Computed values

rev-vdW-DF2 run on reaction cyclo[CH(SiI3)CHCHCHCH]* → cyclo[CH(SiI2)CHCHCHCH]* + I* on Si-terminated TiSi(210) (axes b < c < a) (remark: not checked against measurements) finished: reaction energy for separately adsorbed reactants and products = -1.33 eV
rev-vdW-DF2 run on the reaction MoO(PhEt)* → Mo(PhEt)* + O* on Mo(111), PhEt: ethylbenzene (remark: this method puts whole depositions too far uphill) finished: reaction energy for separately adsorbed reactants and products = -0.01 eV
rev-vdW-DF2 on r2SCAN+rVV10 geometries run on borosilicate glass with four B to 15 Si (modelled as Si30B8O72), reaction B-O + H2O → B-OH + H-O of one molecule with one B-O bond, at one 1.37 Å bond picked for a low product, with the attacked B bonded to 3 O, and the leaving O to 2 B at an angle of 130° to the bond (remark: the same calculation in r2SCAN+rVV10 missed its lab check on reaction energies; the glass is a bond-switching model) finished: reaction energy relative to the gas-phase molecule and the pristine glass (negative = exothermic) = -0.82 eV
RPBE//rev-vdW-DF2 run on OOH* → O2* + H* on Ir(111) (remark: not checked against measurements) finished: reaction energy for separately adsorbed reactants and products = -0.32 eV
optB88-vdW//r2SCAN+rVV10 run on dried a-SiO2 with strained, exposed Si sites and 1.4 free OH/nm², reaction Hf(NMe2)4 → HfC4H12N2* + C2H6N* + C2H6N* (Hf(NMe2)4 = tetrakis(dimethylamido)hafnium) at a full inhibitor layer of butanethiol (bound by BuSH → C4H9S* + H*; 0.7 per nm²), 1.45 nm² surface unit cell (remark: not checked against measurements; one patch of a glass that a learned potential made; the slab has a lower form) finished: ΔE_rxn (separated reactants → adsorbed products) = -1.98 eV
rev-vdW-DF2 run on the reaction RhCl2* → RhCl* + Cl* on Rh(211) precovered with 3.7 Cl per nm², 1.07 nm² cell (remark: this method puts whole depositions too far uphill) finished: reaction energy for separately adsorbed reactants and products = 0.03 eV
rev-vdW-DF2 run on surface decomposition of CH3I* to CH3* + I* on the Si termination of TiSi2(111) in the C54 phase (remark: not checked against measurements) finished: reaction energy for separately adsorbed reactants and products = -1.14 eV
r2SCAN+rVV10 run on H-covered Si(001)-2×1 with unrebonded SB steps, reaction H* + H* → H2(g) (recombinative desorption) at two neighbouring atoms of a step's edge (Ge-H and Ge-H), surface cell area 4.73 nm² (remark: not checked against measurements; a state with two lone dangling bonds may have a lower, spin-polarized form) finished: energy change of reaction up to the adsorbed products = 1.88 eV
optB88-vdW//rev-vdW-DF2 run on the reaction NH2* + O* → NH* + OH* on W(110) (remark: not checked against measurements) finished: reaction energy for separately adsorbed reactants and products = 0.34 eV
r2SCAN+rVV10//rev-vdW-DF2 run on ligand dissociation step *Hf(N(CH3)2)4 → *Hf(N(CH3)2)3 + *N(CH3)2 over the Hf–N-terminated HfN (100) facet (remark: this method puts whole depositions too far uphill; the program warned about an electronic state) finished: reaction energy for separately adsorbed reactants and products = -0.30 eV
RPBE//r2SCAN+rVV10 run on otherwise H-covered 4H-SiC(000-1) with bilayer steps, reaction SiH3* → SiH2* + H* (decomposition of an adsorbed fragment; the group's H moves to a surface Si atom that is two bonds from its site) at two neighbouring atoms of a step's edge (Si-SiH3 and bare Si), 2.62 nm² cell (remark: not checked against measurements) finished: reaction energy, E(products) − E(reactants) = -0.01 eV
r2SCAN+rVV10 run on H-covered Si(001)-2×1, reaction BH3(g) + H* → BH2* + H2(g) (exchange with a surface group; the two bonds swap partners) at a surface Si atom, 2.36 nm² cell (remark: not checked against measurements; other bonds change too) finished: reaction energy ΔE, separated reactants → separated products = -0.14 eV
r2SCAN+rVV10 run on clean Cu(111) surface, reaction MoCp2H2 → MoH2(C5H5)* + C5H5* (MoCp2H2 = bis(cyclopentadienyl)dihydridomolybdenum), 0.88 nm² surface unit cell (remark: not checked against measurements) finished: reaction energy to the adsorbed products relative to the separated reactants (annealed surface) = -1.28 eV
RPBE//rev-vdW-DF2 run on splitting of chemisorbed CHNH2 into adsorbed CHNH and a hydrogen adatom on Al-terminated Al3Ta(110) (remark: not checked against measurements) finished: reaction energy for separately adsorbed reactants and products = 0.01 eV
optB88-vdW//rev-vdW-DF2 run on the reaction Ru(cymene)(chd)* → Ru(cyclo[C(CH(CH2)(CH3))CHCHC(CH3)CHCH])(chd)* + H* on Ru(10-15), chd: 1,3-cyclohexadiene, cymene: p-cymene (remark: this method puts whole depositions too far uphill) finished: reaction energy for separately adsorbed reactants and products = 0.16 eV
rev-vdW-DF2 run on reaction SiC* → C* + Si* on Ni-terminated δ-Ni2Si(100) (axes b < a < c) (remark: not checked against measurements; the surface itself rearranges) finished: reaction energy for separately adsorbed reactants and products = -0.02 eV
rev-vdW-DF2 run on reaction Ru(acac)(CO)* → Ru(acac)* + CO* on Al-terminated RuAl(100), acac: acetylacetonate (remark: this method puts whole depositions too far uphill) finished: reaction energy for separately adsorbed reactants and products = 1.50 eV
optB88-vdW//rev-vdW-DF2 run on the reaction SiHF* → SiH* + F* on Si-terminated tetragonal MoSi2(112) (remark: not checked against measurements; the surface itself rearranges) finished: reaction energy for separately adsorbed reactants and products = -0.26 eV
r2SCAN on r2SCAN+rVV10 geometries run on FSG (SiOF) with 7 at.% F (modeled as Si36F8O68), reaction Si-O + HF → Si-F + H-O of one molecule with one Si-O bond, at one Si–O–Si linkage of 123°, 1.63 Å breaking bond selected for a low-energy final state, target Si bonded to 4 O, leaving O to 2 Si (remark: the same calculation in r2SCAN+rVV10 missed its lab check on reaction energies; the glass is a bond-switching model) finished: reaction energy relative to the gas-phase molecule and the pristine glass (negative = exothermic) = -0.57 eV
RPBE//rev-vdW-DF2 run on CH2CN* → CH2* + CN* on Si-terminated NiSi2(111) (remark: not checked against measurements) finished: reaction energy for separately adsorbed reactants and products = 0.58 eV
r2SCAN+rVV10//rev-vdW-DF2 run on CH2CC* → CHCC* + H* on Co(0001) (remark: not checked against measurements) finished: reaction energy for separately adsorbed reactants and products = 0.09 eV
rev-vdW-DF2 run on reaction Zr(Cp)* + H* → Zr* + CpH* on Si-terminated ZrSi2(021) (axes c < a < b) (remark: this method puts whole depositions too far uphill) finished: reaction energy for separately adsorbed reactants and products = 1.91 eV
rev-vdW-DF2 run on the reaction Mo((CH3)3CN)2(N(CH3)2)(NH)* → Mo((CH3)3CN)2(NH)* + N(CH3)2* on Mo/N-terminated β-Mo2N(001) (remark: this method puts whole depositions too far uphill; the program warned about an electronic state) finished: reaction energy for separately adsorbed reactants and products = 0.31 eV
optB88-vdW//rev-vdW-DF2 run on the reaction SiH2I2* → SiHI2* + H* on Ni/Si-terminated NiSi(010) (axes b < a < c) (remark: not checked against measurements; a bond is so stretched that an adsorbate may be little more than its pieces) finished: reaction energy for separately adsorbed reactants and products = -0.75 eV
optB88-vdW//rev-vdW-DF2 run on breakup of the adsorbed acetylacetonate complex Al(N(CH3)2)(acac) into the adsorbates Al(acac) and N(CH3)2 on aluminum/scandium-terminated Al3Sc(111), acac: acetylacetonate (remark: this method puts whole depositions too far uphill) finished: reaction energy for separately adsorbed reactants and products = 0.60 eV
r2SCAN+rVV10//rev-vdW-DF2 run on reaction Cu(Cp)* → Cu(cyclo[CCHCHCHCH])* + H* on Al-terminated θ-CuAl2(001) (remark: this method puts whole depositions too far uphill) finished: reaction energy for separately adsorbed reactants and products = 0.11 eV
r2SCAN+rVV10//rev-vdW-DF2 run on CH3CH2CH* → CH3CH2C* + H* on Pt(111) (remark: not checked against measurements) finished: reaction energy for separately adsorbed reactants and products = -0.95 eV
optB88-vdW//rev-vdW-DF2 run on reaction Al(CH3CH(CH2)CH3)2(CH3)* → Al(CH3CH(CH2)CH3)(CH3)* + CH3CH(CH2)CH3* on Al-terminated Al3Ti(110) (remark: this method puts whole depositions too far uphill) finished: reaction energy for separately adsorbed reactants and products = -0.29 eV
r2SCAN+rVV10//rev-vdW-DF2 run on reaction Ir(Me-amd)(CO)2* + H* → Ir(CO)2* + HMe-amd* on Si-terminated IrSi(011) (axes b < a < c), HMe-amd: N,N'-dimethylacetamidine, Me-amd: N,N'-dimethylacetamidinate (remark: this method puts whole depositions too far uphill) finished: reaction energy for separately adsorbed reactants and products = -0.57 eV
r2SCAN+rVV10//rev-vdW-DF2 run on BO* dissociation to B* and O* on Ru/Si-terminated RuSi(110) (CsCl structure) (remark: not checked against measurements) finished: reaction energy for separately adsorbed reactants and products = 1.15 eV
rev-vdW-DF2 run on the reaction WOF3* → WOF2* + F* on Si-terminated tetragonal WSi2(112) (remark: this method puts whole depositions too far uphill) finished: reaction energy for separately adsorbed reactants and products = -0.48 eV
optB88-vdW//r2SCAN+rVV10 run on TiN(100) (clean surface), reaction SiMe2(tBu)(NMe2) → SiMe2(tBu)* + NMe2* (SiMe2(tBu)(NMe2) = (tert-butyl)(dimethylamino)dimethylsilane), 1.16 nm² surface unit cell (remark: not checked against measurements) finished: ΔE_rxn (separated reactants → adsorbed products) = -0.52 eV